Computed values

With PBEsol, we obtain for La3FeC3 in Cmcm a net moment of 0.1 μB per atom.
With r2SCAN, we obtain for a (010) film of NiV2Se4 (about 8 Å thick, with S for the outermost Se) (remark: doubtful) a work function of 5.4 eV.
With HSE06, we obtain for the rhombohedral Cu₃Ni₂Ru₂ (112̄0) surface in R3m (6.4-Å-thick slab) (remark: doubtful: it includes the strain energy of another functional's geometry) a surface energy of 1.5 J/m².
With PBEsol, we obtain for triclinic As₃B₄GaPSb in P1 a theoretical band gap of 0.8 eV.
Calculations on In substituting for Al (In_Al) in cubic Al₂BRh₆ in Fm3̄m (sublattice concentration 1/8) with PBEsol yield a substitution energy of 1.0 eV.
With r2SCAN+rVV10, we obtain for a sheet of SnPO3F in P21/c (2 layers) an electron affinity of 2.8 eV.
Calculations on the hexagonal ordered Sc₂In₀.₅Al₀.₅ (112̄0) surface in P6̄m2 (7.4-Å-thick slab) with PBEsol yield a density of states within about 0.2 eV of the Fermi level of 1.393 states/eV per atom.
With HSE06, we obtain for CsCaSbBr6 in P312 a lattice constant a of 7.453 Å and a lattice constant c of 8.096 Å.
Calculations on monoclinic O₆RuSr₂Zn in C2/m with BEEF-vdW yield a density of states within about 0.4 eV of the Fermi level of 0.357 states/eV per atom, a spin polarisation near the Fermi level of 82.26 % and a largest spin moment on one atom of 1.296 μB.
With TASK, we obtain for Re substituting for Ga (Re_Ga) in wurtzite gallium monophosphide (12.5% Re-doped) a theoretical gap between filled and empty levels of 0.200 eV.
With SevenNet-l3i5 (machine-learned potential), we obtain for Ag substituting for Mg (Ag_Mg) (next to 6 Mg and 8 Y) in tetragonal GaMg₃Y₄ in P4/mmm (sublattice concentration 1/12) a substitution energy of -0.4 eV.
With PET-OMat-S (machine-learned potential), we obtain for P substituting for N (P_N) (site 3 of 7) in monoclinic Al₃Ga₃N₇Sc in Cm (sublattice concentration 1/21) a substitution energy of 2.9 eV.